First-principles data

wurtzite Al₀.₇₅Sc₀.₂₅N:Ge with 12.5% cation-site substitution and 4.17% of cation sites vacant for charge compensation, zero stress, one Al₂₈Sc₁₂Ge₆N₄₈ special quasirandom structure (SQS) by GGA-PBEsol => basal-plane static dielectric constant at fixed strain 10.11, clamped static relative permittivity along the c axis 15.27
wurtzite Al0.75Sc0.25N with Ca on 2.08% of the cation sites and O on 2.08% of the anion sites, stress-free, one quasi-random Al35Sc12CaN47O cell by LDA => basal-plane static dielectric constant at fixed strain 9.48, clamped static relative permittivity along the c axis 12.87